Crystal; Symmetry; System; Functional; Energy per atom referenced to the P63/mmc structure [meV/atom]
hexagonal LiO (lithium peroxide); P6_3/mmc, No. 194; starting from the wurtzite structure; MACE-MPA-0 (machine-learned potential); 405.8
N; P42/mnm; -; vdW-DF; -8.86
rutile (titanium dioxide); -; -; AM05; -22.89